DFT results

Zn16PdSc2 (space group R3m) | r²SCAN | formation enthalpy -0.26 eV per atom
CoPO4 (space group I-4) | r2SCAN+U | formation enthalpy -1.89 eV per atom
Ga3Mo4Zr2C3 (space group C2/c) | r²SCAN | formation enthalpy -0.46 eV per atom
TaYbH7 (space group P2_1/m) | r²SCAN | formation enthalpy -0.35 eV per atom